Simulation summary

At the HSE06 level, the Be_Si defect in α-quartz O2Si (charge -1, spin 1/2, about C1 symmetry, nucleus: O with 2 Si at 1.62 Å, 2.66 Å from the atom with the most spin) shows a principal ¹⁷O hyperfine value (smallest in size) of -5.60 MHz, a principal ¹⁷O hyperfine value (middle in size) of -5.81 MHz, a principal ¹⁷O hyperfine value (largest in size) of -11.7 MHz and a core-polarization part of the isotropic ¹⁷O hyperfine coupling of 1.37 MHz.
According to HSE06, the (H_i + Si_Al) complex in alpha-Al2O3 (space group R-3c) (charge +1, spin 1/2, about C1 symmetry, nucleus: O with 1 Si at 1.84 Å, 3 Al at 1.91 to 2.01 Å and 1 H at 2.06 Å, 2.06 Å from the atom with the most spin) (remark: this charge is never the stable one) has a principal ¹⁷O hyperfine value (smallest in size) of -34.8 MHz, a principal ¹⁷O hyperfine value (middle in size) of -34.9 MHz, a principal ¹⁷O hyperfine value (largest in size) of -58.1 MHz and a core-polarization part of the isotropic ¹⁷O hyperfine coupling of 5.44 MHz.
According to HSE06, Sn on Hf's site next to a vacancy of O in monoclinic HfO2 (space group P21/c) (charge +1, spin 1/2, on the O site with 3 Hf at a mean 2.08 Å, about C1 symmetry, nucleus: O with 4 Hf at 2.10 to 2.34 Å, 4.15 Å from the atom with the most spin) (remark: this charge is never the stable one) has a principal ¹⁷O hyperfine value (smallest in size) of -5.68 MHz, a principal ¹⁷O hyperfine value (middle in size) of -5.73 MHz, a principal ¹⁷O hyperfine value (largest in size) of -12.3 MHz and a core-polarization part of the isotropic ¹⁷O hyperfine coupling of 1.55 MHz.